Relaxed structures from a DFT study of these cases:
- interstitial Br in NiSi (Pnma); Br takes a site of Si and pushes that atom out
- a neutral Ni vacancy in NiSi (Pnma)
- Br trapped at a vacancy of Ni in NiSi (Pnma)
- a neutral Si vacancy in NiSi (Pnma)
- Br trapped at a vacancy of Si in NiSi (Pnma)
- Br migration by the interstitial mechanism in NiSi (Pnma); at rest Br takes a site of Si and pushes that atom out

They can include metastable forms, forms that only their symmetry keeps from distorting, and reference structures, such as a clean host or a free molecule. Many lattices were held, and may come from another functional. Learned potentials proposed many of the starting structures, and made any amorphous part.

A supercell (1 Br, 48 Ni and 48 Si atoms), relaxed in r2SCAN:
97
Lattice="0 0 -11.1441 0 -10.0322 -5.572 -10.2128 0 -5.572" pbc="T T T"
Ni -10.143 -9.162 -21.239
Si -9.26 -9.178 -19.062
Si -9.251 -5.859 -19.021
Ni -7.7 -7.518 -18.45
Ni -5.177 -7.507 -17.773
Si -6.766 -9.188 -17.188
Si -6.778 -5.835 -17.192
Si -8.528 -7.506 -16.251
Si -3.494 -7.548 -16.277
Si -8.572 -4.171 -16.257
Si -8.573 -0.85 -16.26
Ni -5.083 -9.166 -15.677
Ni -10.109 -9.124 -15.71
Ni -10.146 -5.895 -15.667
Ni -10.174 -2.51 -15.652
Ni -5.123 -5.862 -15.649
Ni -7.607 -9.196 -14.995
Ni -2.507 -9.139 -14.961
Ni -2.534 -5.925 -14.982
Ni -7.606 -5.825 -14.99
Ni -7.63 -2.505 -14.986
Si -6.044 -7.524 -14.398
Si -0.888 -7.528 -14.379
Si -6.004 -4.165 -14.368
Si -6.003 -0.839 -14.36
Si -4.231 -9.161 -13.518
Si -9.263 -5.875 -13.489
Si -4.212 -5.875 -13.461
Si -9.281 -2.51 -13.46
Si -9.252 -9.194 -13.45
Si -4.177 -2.508 -13.246
Ni -7.699 -7.532 -12.881
Ni -2.594 -7.525 -12.883
Ni -7.687 -4.166 -12.879
Ni -7.689 -0.85 -12.878
Ni -2.646 -4.315 -12.774
Ni -2.645 -0.706 -12.772
Ni -5.177 -7.537 -12.204
Ni -0.008 -7.522 -12.201
Ni -5.166 -4.229 -12.155
Ni -0.038 -4.212 -12.161
Ni -5.165 -0.789 -12.151
Si -6.779 -9.209 -11.62
Si -1.579 -9.154 -11.637
Si -6.773 -5.856 -11.617
Si -1.632 -5.908 -11.557
Si -6.729 -2.507 -11.616
Si -1.708 -2.508 -11.488
Si -8.529 -7.543 -10.682
Si -3.491 -7.506 -10.707
Si -8.568 -4.173 -10.675
Si -8.561 -0.842 -10.68
Si -3.478 -4.226 -10.618
Si -3.475 -0.791 -10.616
Ni -10.115 -2.494 -10.173
Ni -5.124 -9.183 -10.076
Ni -10.107 -5.925 -10.139
Ni -5.085 -5.886 -10.106
Ni -5.056 -2.51 -10.098
Ni -7.605 -9.221 -9.42
Ni -2.536 -9.131 -9.41
Ni -7.605 -5.85 -9.422
Ni -2.511 -5.907 -9.392
Ni -7.596 -2.506 -9.429
Ni -2.513 -2.508 -9.368
Si -6.024 -4.183 -8.866
Si -0.88 -4.225 -8.865
Si -6.024 -0.83 -8.867
Si -0.885 -0.792 -8.865
Si -6.045 -7.522 -8.821
Si -0.891 -7.522 -8.806
Si -4.214 -9.177 -7.883
Si -4.233 -5.889 -7.945
Si -9.24 -2.509 -7.901
Si -4.205 -2.509 -7.889
Ni -2.585 -4.264 -7.395
Ni -2.588 -0.758 -7.393
Ni -2.596 -7.525 -7.311
Ni -7.704 -4.168 -7.329
Ni -7.703 -0.849 -7.328
Ni -5.202 -4.189 -6.681
Ni -5.202 -0.823 -6.682
Ni -0.007 -7.532 -6.629
Ni -0.003 -4.261 -6.645
Si -1.378 -2.508 -6.552
Ni -0.003 -0.753 -6.647
Si -1.571 -5.898 -6.069
Si -1.632 -9.141 -5.985
Si -6.761 -2.506 -6.046
Si -3.514 -4.606 -5.358
Si -3.52 -0.427 -5.347
Ni -5.144 -2.497 -4.484
Br -2.798 -2.522 -4.445
Si -0.883 -4.505 -3.199
Si -0.884 -0.518 -3.203
Ni -1.25 -2.511 -2.48
Ni -0.04 -0.806 -1.017

A supercell (1 Br, 48 Ni and 48 Si atoms), relaxed in r2SCAN:
97
Lattice="0 0 -11.1441 0 -10.0322 -5.572 -10.2128 0 -5.572" pbc="T T T"
Ni -10.181 -9.154 -21.228
Si -9.306 -9.165 -19.044
Si -9.32 -5.846 -19.029
Ni -7.709 -7.505 -18.471
Ni -5.141 -7.494 -17.799
Si -6.753 -9.156 -17.224
Si -6.726 -5.891 -17.146
Si -8.588 -7.499 -16.288
Si -3.441 -7.497 -16.296
Si -8.617 -4.218 -16.212
Si -8.618 -0.797 -16.214
Ni -5.019 -9.077 -15.755
Ni -10.166 -9.203 -15.669
Ni -10.182 -5.895 -15.661
Ni -5.055 -5.862 -15.661
Ni -10.194 -2.511 -15.656
Ni -2.492 -9.17 -15.006
Ni -7.679 -9.125 -15.011
Ni -7.619 -5.872 -14.973
Ni -2.526 -5.888 -14.984
Ni -7.658 -2.503 -14.864
Si -6.018 -7.505 -14.389
Si -0.904 -7.503 -14.392
Si -6.01 -4.201 -14.388
Si -6.009 -0.812 -14.383
Si -9.32 -9.208 -13.457
Si -4.193 -9.195 -13.516
Si -9.307 -5.883 -13.474
Si -4.189 -5.869 -13.459
Si -9.35 -2.509 -13.431
Si -4.202 -2.505 -13.438
Ni -7.71 -7.545 -12.897
Ni -2.595 -7.542 -12.897
Ni -7.707 -4.214 -12.909
Ni -2.617 -4.176 -12.869
Ni -7.709 -0.804 -12.905
Ni -2.614 -0.839 -12.868
Ni -5.143 -7.553 -12.223
Ni -0.054 -7.509 -12.204
Ni -5.138 -4.203 -12.193
Ni -5.138 -0.804 -12.188
Ni -0.139 -4.271 -12.149
Si -6.751 -5.889 -11.654
Si -6.697 -2.506 -11.727
Si -6.727 -9.157 -11.571
Si -1.618 -9.159 -11.591
Si -1.663 -5.872 -11.62
Si -1.663 -2.506 -11.607
Si -8.552 -4.223 -10.757
Si -8.557 -0.792 -10.752
Si -3.445 -7.557 -10.724
Si -8.586 -7.549 -10.715
Si -3.475 -4.184 -10.663
Si -3.471 -0.829 -10.662
Ni -5.018 -5.971 -10.185
Ni -5.054 -9.191 -10.09
Ni -10.164 -5.842 -10.095
Ni -5.063 -2.501 -10.058
Ni -7.551 -2.507 -9.628
Ni -7.619 -9.177 -9.4
Ni -2.523 -9.157 -9.411
Ni -7.68 -5.92 -9.439
Ni -2.494 -5.876 -9.437
Ni -2.478 -2.506 -9.442
Si -6.08 -4.436 -9.077
Si -6.075 -0.57 -9.056
Si -6.018 -7.538 -8.821
Si -0.902 -7.538 -8.819
Si -0.894 -4.213 -8.844
Si -0.894 -0.803 -8.847
Si -4.188 -9.183 -7.89
Si -4.194 -5.856 -7.946
Br -9.248 -2.515 -7.929
Si -6.087 -2.51 -7.878
Si -3.817 -2.511 -7.719
Ni -2.594 -7.51 -7.327
Ni -7.591 -4.272 -7.256
Ni -2.544 -4.281 -7.3
Ni -2.542 -0.742 -7.303
Ni -7.596 -0.745 -7.248
Ni -0.049 -7.537 -6.632
Ni -5.106 -4.192 -6.629
Ni -0.049 -4.205 -6.646
Ni -5.107 -0.824 -6.632
Ni -0.048 -0.807 -6.648
Si -1.639 -2.506 -6.072
Si -1.659 -9.172 -6.045
Si -1.614 -5.89 -6.017
Si -6.871 -2.507 -5.745
Si -3.454 -4.201 -5.091
Si -3.452 -0.818 -5.095
Ni -0.027 -2.509 -4.565
Ni -5.042 -2.509 -4.473
Ni -2.515 -2.506 -3.846
Si -1.016 -4.243 -3.301
Si -1.012 -0.771 -3.303
Ni -0.141 -0.745 -1.005

A supercell (1 Br, 48 Ni and 48 Si atoms), relaxed in r2SCAN:
97
Lattice="0 0 -11.1441 0 -10.0322 -5.572 -10.2128 0 -5.572" pbc="T T T"
Ni -10.164 -9.168 -21.235
Si -9.259 -9.16 -19.068
Si -9.274 -5.753 -19.133
Ni -7.697 -7.514 -18.444
Ni -10.16 -7.312 -17.91
Ni -5.156 -7.52 -17.754
Si -6.75 -9.175 -17.185
Si -6.754 -5.85 -17.178
Si -8.571 -4.204 -16.251
Si -8.596 -7.548 -16.25
Si -3.477 -7.48 -16.242
Si -8.528 -0.834 -16.205
Ni -5.072 -9.174 -15.684
Ni -10.159 -5.929 -15.686
Ni -5.07 -5.811 -15.682
Ni -10.154 -2.519 -15.662
Ni -10.188 -9.439 -15.497
Ni -7.641 -9.187 -14.984
Ni -2.525 -9.136 -14.982
Ni -7.619 -5.87 -14.989
Ni -2.541 -5.759 -15.019
Ni -7.599 -2.524 -14.998
Si -0.934 -7.427 -14.486
Si -6.035 -7.507 -14.428
Si -6.054 -4.208 -14.37
Si -6.012 -0.838 -14.401
Si -4.244 -9.146 -13.52
Si -9.294 -5.901 -13.503
Si -4.26 -5.783 -13.501
Si -9.239 -2.574 -13.505
Si -9.275 -9.221 -13.38
Si -4.248 -2.523 -13.405
Ni -2.715 -7.307 -13.013
Ni -7.701 -7.525 -12.886
Ni -7.704 -4.201 -12.875
Ni -7.665 -0.831 -12.882
Ni -2.616 -4.179 -12.841
Ni -2.648 -0.878 -12.752
Ni -10.094 -0.905 -12.26
Ni -5.183 -7.505 -12.225
Ni -5.173 -4.182 -12.16
Ni -0.036 -4.189 -12.188
Ni -5.157 -0.83 -12.173
Br -1.518 -8.844 -11.738
Si -6.763 -9.172 -11.613
Si -6.762 -5.857 -11.617
Si -1.661 -5.806 -11.599
Si -6.739 -2.517 -11.607
Si -1.652 -2.544 -11.546
Si -8.569 -7.508 -10.671
Si -3.573 -7.468 -10.658
Si -8.569 -4.158 -10.692
Si -8.468 -0.851 -10.685
Si -3.478 -4.207 -10.642
Si -3.482 -0.842 -10.594
Ni -5.086 -9.129 -10.078
Ni -10.161 -5.788 -10.144
Ni -5.101 -5.828 -10.087
Ni -5.053 -2.516 -10.076
Ni -10.167 -2.495 -10.038
Ni -7.592 -9.177 -9.417
Ni -2.508 -5.921 -9.419
Ni -7.602 -5.822 -9.435
Ni -7.613 -2.52 -9.399
Ni -2.57 -9.226 -9.329
Ni -2.485 -2.559 -9.333
Si -0.895 -4.274 -8.905
Si -6.039 -0.824 -8.867
Si -0.939 -0.791 -8.87
Si -0.88 -7.587 -8.774
Si -6.036 -7.491 -8.803
Si -6.016 -4.17 -8.813
Si -4.231 -5.9 -7.915
Si -4.237 -2.52 -7.877
Si -4.211 -9.199 -7.847
Si -9.263 -2.518 -7.835
Ni -2.64 -4.331 -7.373
Ni -2.741 -0.836 -7.36
Ni -2.595 -7.529 -7.293
Ni -7.691 -4.184 -7.307
Ni -7.678 -0.839 -7.289
Si -1.407 -2.58 -7.014
Ni 0.001 -4.274 -6.668
Ni -5.199 -0.806 -6.677
Ni -0.043 -7.517 -6.6
Ni -5.159 -4.192 -6.634
Si -1.657 -9.186 -6.008
Si -1.652 -5.86 -6.029
Si -6.746 -2.522 -6.044
Si -3.429 -4.134 -5.179
Si -1.591 -1.155 -5.175
Si -3.806 -0.858 -4.955
Ni -5.094 -2.604 -4.495
Ni -2.566 -2.574 -3.713
Si -0.929 -4.168 -3.235
Si -0.903 -0.907 -2.941
Ni -0.015 -0.855 -0.923

A supercell (1 Br, 48 Ni and 48 Si atoms), relaxed in r2SCAN:
97
Lattice="0 0 -11.1441 0 -10.0322 -5.572 -10.2128 0 -5.572" pbc="T T T"
Ni -10.165 -9.214 -21.239
Si -9.271 -9.234 -19.049
Si -9.353 -5.875 -19.032
Ni -7.769 -7.511 -18.408
Ni -5.15 -7.442 -17.685
Si -6.729 -9.197 -17.228
Si -6.774 -5.847 -17.155
Si -8.608 -7.574 -16.262
Si -8.631 -4.255 -16.286
Si -3.44 -7.516 -16.239
Si -8.504 -0.801 -16.215
Ni -10.171 -9.211 -15.654
Ni -5.067 -9.17 -15.691
Ni -10.178 -5.879 -15.657
Ni -5.023 -5.847 -15.688
Ni -10.194 -2.488 -15.678
Ni -5.16 -3.113 -15.524
Ni -7.751 -2.608 -15.056
Ni -7.614 -9.181 -14.992
Ni -2.511 -9.191 -14.986
Ni -7.716 -5.927 -14.991
Ni -2.463 -5.861 -14.991
Si -6.022 -7.512 -14.421
Si -0.887 -7.55 -14.419
Si -6.128 -4.583 -14.261
Si -6.175 -2.287 -13.589
Si -9.269 -9.203 -13.454
Si -4.191 -9.152 -13.499
Si -9.349 -5.845 -13.453
Si -4.143 -5.845 -13.468
Si -9.368 -2.492 -13.486
Si -3.908 -2.563 -13.322
Ni -7.735 -7.465 -12.916
Ni -2.568 -7.504 -12.922
Ni -2.54 -4.253 -12.857
Ni -2.615 -0.75 -12.897
Ni -7.734 -4.133 -12.8
Ni -7.715 -0.876 -12.826
Ni -5.141 -7.48 -12.26
Ni -0.048 -7.556 -12.212
Ni -0.07 -4.18 -12.204
Ni -5.125 -0.835 -12.18
Ni -5.176 -4.186 -12.142
Si -6.761 -9.064 -11.656
Si -1.625 -9.13 -11.638
Si -6.766 -5.861 -11.565
Si -1.597 -5.871 -11.601
Si -1.644 -2.479 -11.633
Si -6.831 -2.518 -11.349
Si -3.385 -7.441 -10.762
Si -8.598 -7.497 -10.706
Si -3.456 -4.211 -10.67
Si -3.467 -0.835 -10.666
Si -8.627 -4.18 -10.605
Si -8.593 -0.826 -10.646
Ni -10.168 -5.871 -10.096
Ni -5.065 -5.888 -10.079
Ni -10.18 -2.479 -10.058
Ni -5.034 -2.548 -10.063
Ni -5.079 -8.619 -10.042
Ni -7.64 -9.051 -9.438
Ni -2.485 -9.097 -9.399
Ni -7.661 -5.862 -9.389
Ni -2.482 -5.85 -9.405
Ni -2.51 -2.521 -9.427
Ni -7.657 -2.516 -9.305
Si -0.898 -4.178 -8.854
Si -6.042 -0.827 -8.909
Si -0.888 -7.527 -8.806
Si -6.021 -4.22 -8.81
Si -0.932 -0.825 -8.831
Si -6.083 -7.393 -8.643
Si -4.23 -9.091 -7.854
Si -4.162 -5.863 -7.894
Si -4.179 -2.563 -7.899
Si -9.318 -2.495 -7.828
Ni -2.573 -7.522 -7.289
Ni -7.745 -4.256 -7.339
Ni -2.573 -4.215 -7.341
Ni -7.668 -0.831 -7.281
Ni -2.618 -0.836 -7.311
Ni -5.171 -0.834 -6.861
Ni -0.044 -7.537 -6.626
Ni -5.14 -4.222 -6.646
Ni -0.03 -4.18 -6.625
Ni -0.068 -0.828 -6.62
Si -6.774 -2.638 -6.089
Si -1.597 -2.575 -6.091
Si -1.632 -9.184 -6.021
Si -1.611 -5.868 -6.047
Si -3.385 -4.238 -5.17
Si -2.997 -0.846 -5.101
Br -5.234 -0.803 -4.544
Ni -2.432 -2.597 -3.847
Si -0.864 -4.198 -3.252
Si -0.896 -0.806 -3.2
Ni -0.013 -0.813 -1.019

A supercell (1 Br, 47 Ni and 48 Si atoms), relaxed in r2SCAN:
96
Lattice="0 0 -11.1441 0 -10.0322 -5.572 -10.2128 0 -5.572" pbc="T T T"
Ni -10.209 -9.035 -21.139
Si -9.312 -9.105 -18.958
Si -9.292 -5.848 -19.028
Ni -7.687 -7.485 -18.442
Ni -5.152 -7.509 -17.765
Si -6.732 -9.194 -17.233
Si -6.729 -5.838 -17.169
Si -8.55 -7.492 -16.263
Si -8.579 -4.2 -16.29
Si -3.465 -7.519 -16.25
Ni -10.183 -9.189 -15.679
Ni -5.032 -9.184 -15.699
Ni -5.056 -5.867 -15.661
Ni -10.175 -5.835 -15.652
Ni -10.207 -2.674 -15.571
Si -8.783 -0.836 -15.26
Ni -7.566 -9.189 -15.057
Ni -2.507 -9.19 -14.969
Ni -2.537 -5.853 -14.969
Ni -7.604 -5.841 -14.98
Ni -7.591 -2.644 -14.962
Si -5.989 -7.535 -14.405
Si -5.975 -4.208 -14.376
Si -6.007 -0.834 -14.413
Si -0.939 -7.459 -14.314
Si -9.239 -8.927 -13.652
Si -4.181 -9.196 -13.468
Si -9.289 -5.862 -13.461
Si -4.215 -5.874 -13.451
Si -9.305 -2.604 -13.387
Si -4.205 -2.518 -13.449
Ni -7.742 -0.84 -12.963
Ni -7.654 -7.529 -12.882
Ni -2.619 -7.506 -12.851
Ni -7.685 -4.227 -12.872
Ni -2.629 -4.226 -12.887
Ni -2.587 -0.834 -12.879
Ni -5.157 -7.549 -12.194
Ni -5.153 -4.194 -12.192
Ni -0.063 -4.178 -12.205
Ni -5.15 -0.836 -12.209
Ni -0.056 -7.473 -12.136
Si -6.735 -2.511 -11.66
Si -6.737 -9.217 -11.586
Si -1.658 -9.187 -11.617
Si -6.728 -5.869 -11.597
Si -1.654 -5.84 -11.585
Si -1.706 -2.589 -11.581
Si -8.581 -7.507 -10.713
Si -3.499 -7.51 -10.681
Si -8.542 -4.213 -10.69
Si -3.468 -4.188 -10.679
Si -8.559 -0.837 -10.708
Si -3.425 -0.837 -10.706
Ni -5.066 -9.2 -10.079
Ni -10.175 -5.865 -10.076
Ni -5.056 -5.838 -10.088
Ni -10.182 -2.52 -10.106
Ni -5.034 -2.519 -10.126
Ni -7.566 -2.509 -9.483
Ni -7.592 -9.058 -9.386
Ni -2.553 -9.133 -9.408
Ni -7.607 -5.866 -9.406
Ni -2.538 -5.85 -9.398
Ni -2.509 -2.516 -9.398
Si -5.924 -0.833 -8.911
Si -0.937 -0.837 -8.859
Si -5.978 -7.492 -8.805
Si -0.956 -7.493 -8.841
Si -5.993 -4.165 -8.837
Si -0.938 -4.245 -8.742
Si -9.236 -2.785 -8.079
Si -4.208 -9.189 -7.878
Si -4.217 -5.835 -7.882
Si -4.186 -2.513 -7.896
Ni -7.488 -0.826 -7.418
Ni -2.625 -7.477 -7.317
Ni -7.654 -4.184 -7.311
Ni -2.618 -4.205 -7.279
Ni -2.582 -0.844 -7.303
Br -9.644 -0.845 -6.725
Ni -0.06 -7.524 -6.633
Ni -5.155 -4.155 -6.624
Ni -0.053 -4.233 -6.565
Ni -5.119 -0.834 -6.628
Ni -0.048 -0.836 -6.627
Si -1.701 -9.11 -6.008
Si -1.654 -5.864 -6.008
Si -6.737 -2.483 -6.022
Si -1.655 -2.522 -6.043
Si -3.497 -4.196 -5.107
Si -3.463 -0.839 -5.092
Ni -5.068 -2.507 -4.508
Ni -2.551 -2.569 -3.835
Si -1.129 -0.834 -3.52
Si -0.96 -4.207 -3.264

A supercell (1 Br, 47 Ni and 48 Si atoms), relaxed in r2SCAN:
96
Lattice="0 0 -11.1441 0 -10.0322 -5.572 -10.2128 0 -5.572" pbc="T T T"
Ni -10.172 -9.108 -21.154
Si -9.304 -9.159 -18.995
Si -9.288 -5.85 -19.033
Ni -7.685 -7.493 -18.456
Ni -5.147 -7.524 -17.768
Si -6.73 -9.196 -17.227
Si -6.724 -5.85 -17.173
Si -1.702 -9.094 -17.117
Si -8.54 -7.491 -16.294
Si -8.58 -4.2 -16.254
Si -3.477 -7.527 -16.238
Si -8.588 -0.835 -15.937
Ni -5.043 -9.215 -15.686
Ni -10.171 -9.137 -15.735
Ni -10.173 -5.856 -15.658
Ni -5.057 -5.86 -15.66
Ni -10.175 -2.607 -15.586
Ni -7.566 -9.191 -15.046
Ni -2.502 -9.197 -14.959
Ni -7.602 -5.864 -14.98
Ni -2.534 -5.858 -14.978
Ni -7.603 -2.583 -14.939
Si -5.982 -7.539 -14.407
Si -0.919 -7.477 -14.351
Si -5.988 -4.192 -14.39
Si -6.027 -0.835 -14.394
Si -9.243 -8.844 -13.692
Si -4.187 -9.205 -13.469
Si -9.287 -5.86 -13.463
Si -4.214 -5.864 -13.455
Si -4.2 -2.507 -13.456
Si -9.3 -2.551 -13.425
Ni -7.645 -7.527 -12.861
Ni -2.613 -7.497 -12.876
Ni -7.683 -4.219 -12.886
Ni -2.628 -4.217 -12.883
Ni -7.715 -0.839 -12.905
Ni -2.582 -0.835 -12.892
Ni -5.157 -7.546 -12.2
Ni -0.045 -7.486 -12.177
Ni -5.147 -4.179 -12.196
Ni -0.058 -4.185 -12.187
Ni -5.152 -0.837 -12.203
Si -1.657 -9.17 -11.653
Si -6.732 -2.51 -11.652
Si -6.752 -9.206 -11.566
Si -6.723 -5.857 -11.599
Si -1.649 -5.846 -11.597
Si -1.708 -2.608 -11.547
Si -8.58 -7.508 -10.674
Si -3.493 -7.507 -10.697
Si -8.534 -4.213 -10.723
Si -3.48 -4.18 -10.665
Si -8.568 -0.837 -10.697
Si -3.412 -0.838 -10.716
Ni -10.173 -2.573 -10.165
Ni -5.064 -9.21 -10.081
Ni -10.171 -5.845 -10.085
Ni -5.057 -5.843 -10.088
Ni -5.043 -2.49 -10.112
Ni -7.567 -2.507 -9.471
Ni -7.602 -9.119 -9.362
Ni -2.55 -9.13 -9.422
Ni -7.603 -5.84 -9.405
Ni -2.536 -5.848 -9.407
Ni -2.504 -2.509 -9.387
Si -0.884 -0.839 -8.86
Si -5.991 -7.506 -8.818
Si -0.968 -7.493 -8.838
Si -5.985 -4.16 -8.836
Si -0.921 -4.228 -8.778
Si -5.985 -0.833 -8.843
Si -9.244 -2.874 -8.123
Si -4.202 -9.202 -7.883
Si -4.216 -5.846 -7.885
Si -4.189 -2.504 -7.894
Ni -2.625 -7.49 -7.311
Ni -7.645 -4.183 -7.29
Ni -2.614 -4.215 -7.304
Ni -7.599 -0.826 -7.292
Ni -2.575 -0.84 -7.319
Br -9.943 -0.846 -7.08
Ni -0.053 -7.52 -6.614
Ni -5.155 -4.159 -6.627
Ni -0.044 -4.219 -6.606
Ni -5.132 -0.832 -6.626
Ni -0.045 -0.838 -6.629
Si -1.658 -2.536 -6.082
Si -1.649 -5.86 -6.02
Si -6.754 -2.492 -6.003
Si -3.49 -4.201 -5.122
Si -3.471 -0.838 -5.113
Ni -5.066 -2.496 -4.513
Ni -2.549 -2.57 -3.851
Si -1.143 -0.834 -3.719
Si -0.974 -4.21 -3.264

A supercell (1 Br, 47 Ni and 48 Si atoms), relaxed in r2SCAN:
96
Lattice="0 0 -11.1441 0 -10.0322 -5.572 -10.2128 0 -5.572" pbc="T T T"
Ni -10.207 -9.174 -21.226
Si -9.309 -9.174 -19.041
Si -9.304 -5.862 -19.042
Ni -7.695 -7.514 -18.451
Ni -5.164 -7.517 -17.776
Si -6.745 -9.198 -17.205
Si -1.801 -9.01 -17.068
Si -6.734 -5.888 -17.142
Si -8.565 -7.53 -16.257
Si -3.537 -7.498 -16.222
Si -8.593 -4.228 -16.21
Si -8.5 -0.804 -16.153
Ni -10.156 -9.195 -15.69
Ni -5.081 -9.209 -15.664
Ni -5.067 -5.842 -15.654
Ni -10.173 -2.489 -15.699
Ni -10.176 -5.896 -15.641
Ni -7.61 -9.226 -15.005
Ni -7.614 -5.887 -14.964
Ni -2.535 -5.871 -14.986
Ni -7.624 -2.528 -14.979
Ni -2.538 -9.166 -14.935
Si -6.018 -7.537 -14.394
Si -0.913 -7.494 -14.373
Si -6.002 -4.178 -14.402
Si -5.994 -0.828 -14.396
Si -9.295 -9.174 -13.528
Si -4.224 -9.209 -13.452
Si -9.302 -5.891 -13.46
Si -4.201 -5.862 -13.46
Si -9.311 -2.509 -13.471
Si -4.166 -2.497 -13.443
Ni -7.694 -7.557 -12.873
Ni -2.606 -7.53 -12.875
Ni -7.702 -4.21 -12.937
Ni -2.603 -4.212 -12.874
Ni -7.7 -0.822 -12.929
Ni -2.49 -0.811 -12.806
Ni -5.151 -7.524 -12.199
Ni -0.04 -7.526 -12.19
Ni -0.107 -4.269 -12.152
Ni -5.137 -4.182 -12.208
Ni -5.13 -0.827 -12.201
Si -6.71 -2.517 -11.717
Si -1.643 -9.187 -11.617
Si -6.714 -9.149 -11.555
Si -6.743 -5.862 -11.633
Si -1.641 -5.881 -11.597
Si -1.703 -2.604 -11.564
Si -8.555 -4.217 -10.784
Si -8.543 -0.836 -10.764
Si -8.576 -7.508 -10.675
Si -3.474 -7.516 -10.694
Si -3.487 -4.2 -10.658
Si -3.476 -0.834 -10.643
Ni -5.043 -9.188 -10.074
Ni -5.063 -5.862 -10.108
Ni -10.168 -5.85 -10.106
Ni -5.049 -2.507 -10.1
Ni -7.536 -2.547 -9.636
Ni -7.612 -9.151 -9.38
Ni -2.528 -9.149 -9.408
Ni -2.513 -5.863 -9.411
Ni -7.617 -5.827 -9.429
Ni -2.496 -2.509 -9.402
Si -6.02 -7.501 -8.825
Si -0.92 -7.533 -8.803
Si -6.001 -4.193 -8.838
Si -0.909 -4.199 -8.842
Si -6.019 -0.847 -8.821
Si -0.927 -0.823 -8.812
Si -4.184 -9.191 -7.876
Si -4.209 -5.839 -7.904
Br -9.093 -2.527 -7.918
Si -4.185 -2.515 -7.906
Ni -2.629 -7.473 -7.315
Ni -2.588 -4.193 -7.314
Ni -2.599 -0.831 -7.296
Ni -7.643 -4.3 -7.232
Ni -7.63 -0.718 -7.195
Ni -0.048 -4.195 -6.664
Ni -0.043 -0.82 -6.652
Ni -0.052 -7.551 -6.621
Ni -5.136 -4.162 -6.629
Ni -5.133 -0.865 -6.618
Si -1.641 -2.515 -6.068
Si -1.634 -5.847 -6.037
Si -6.71 -2.525 -6.004
Si -3.458 -4.187 -5.111
Si -3.453 -0.837 -5.093
Ni -0.001 -2.524 -4.576
Ni -5.033 -2.505 -4.497
Ni -2.488 -2.528 -3.82
Si -1.036 -0.79 -3.442
Si -0.981 -4.255 -3.289
Si -0.208 -0.608 -0.869

A supercell (1 Br, 48 Ni and 47 Si atoms), relaxed in r2SCAN:
96
Lattice="0 0 -11.1441 0 -10.0322 -5.572 -10.2128 0 -5.572" pbc="T T T"
Ni -10.165 -9.185 -21.212
Si -9.302 -5.836 -19.052
Si -9.296 -9.184 -19.026
Ni -7.702 -7.513 -18.448
Ni -5.152 -7.522 -17.76
Si -6.741 -9.194 -17.197
Si -6.733 -5.861 -17.168
Si -1.656 -9.184 -17.103
Si -8.562 -7.505 -16.256
Si -3.468 -7.521 -16.243
Si -8.571 -4.188 -16.245
Si -8.568 -0.839 -16.225
Ni -5.075 -9.188 -15.657
Ni -10.101 -9.104 -15.716
Ni -10.166 -5.854 -15.669
Ni -5.063 -5.854 -15.659
Ni -10.165 -2.525 -15.638
Ni -7.612 -9.206 -14.998
Ni -7.609 -5.846 -14.98
Ni -2.517 -5.842 -14.986
Ni -7.623 -2.518 -14.981
Ni -2.514 -9.173 -14.943
Si -6.02 -7.518 -14.397
Si -0.909 -7.504 -14.395
Si -6.016 -4.174 -14.394
Si -6.028 -0.832 -14.392
Si -4.204 -9.187 -13.453
Si -9.301 -5.871 -13.477
Si -4.188 -5.839 -13.466
Si -9.295 -2.52 -13.453
Si -4.214 -2.525 -13.46
Si -9.206 -9.137 -13.419
Ni -7.681 -7.492 -12.868
Ni -2.596 -7.502 -12.892
Ni -7.703 -4.192 -12.879
Ni -2.592 -4.16 -12.869
Ni -7.705 -0.837 -12.89
Ni -2.663 -0.842 -12.697
Ni -5.159 -7.508 -12.203
Ni -0.032 -7.486 -12.217
Ni -5.15 -4.188 -12.188
Ni -0.042 -4.17 -12.186
Ni -5.157 -0.84 -12.196
Si -6.755 -9.187 -11.613
Si -1.62 -9.165 -11.65
Si -6.744 -5.84 -11.594
Si -1.637 -5.84 -11.612
Si -6.742 -2.51 -11.626
Si -1.651 -2.525 -11.533
Si -8.572 -7.519 -10.675
Si -3.483 -7.487 -10.718
Si -8.564 -4.201 -10.688
Si -3.468 -4.187 -10.666
Si -8.56 -0.837 -10.712
Si -3.502 -0.836 -10.591
Ni -5.074 -9.209 -10.093
Ni -10.17 -5.853 -10.098
Ni -5.066 -5.855 -10.085
Ni -10.101 -2.598 -10.146
Ni -5.074 -2.522 -10.086
Ni -2.565 -9.086 -9.481
Ni -7.622 -9.184 -9.409
Ni -7.609 -5.853 -9.406
Ni -2.518 -5.863 -9.411
Ni -7.613 -2.5 -9.427
Ni -2.514 -2.525 -9.371
Si -6.017 -7.528 -8.819
Si -0.903 -7.512 -8.821
Si -6.018 -4.184 -8.823
Si -0.912 -4.201 -8.822
Si -6.018 -0.837 -8.828
Si -0.909 -0.836 -8.822
Si -4.214 -9.191 -7.889
Si -4.19 -5.871 -7.892
Si -9.213 -2.574 -7.85
Si -4.205 -2.515 -7.881
Ni -2.593 -7.551 -7.298
Ni -7.68 -4.216 -7.296
Ni -2.599 -4.2 -7.319
Ni -7.711 -0.841 -7.308
Ni -2.593 -0.836 -7.308
Ni -0.043 -7.537 -6.616
Ni -5.158 -4.191 -6.63
Ni -0.036 -4.213 -6.646
Ni -10.2 -0.836 -6.583
Ni -5.17 -0.83 -6.637
Ni -0.04 -0.834 -6.631
Si -1.626 -2.535 -6.075
Si -1.639 -5.865 -6.044
Si -6.75 -2.515 -6.04
Si -3.484 -4.22 -5.146
Si -3.491 -0.837 -5.14
Ni -5.075 -2.493 -4.519
Ni -2.566 -2.62 -3.907
Si -0.901 -4.187 -3.248
Br -1.073 -0.831 -3.244
